DFT results

According to r2SCAN, FeCd2 in Cmcm (on the lattice of FeZn2) has a theoretical band gap of 0.00 eV. According to PBEsol, ScGeSb in #129 has a density of states within about 0.2 eV of the Fermi level of 0.638 states/eV per atom, a shear modulus (Hill average) of 57.71 GPa, a Young's modulus (Hill average) of 140.6 GPa, an elastic constant C11 of 149.9 GPa, an elastic constant C12 of 49.90 GPa and an elastic constant C13 of 52.03 GPa.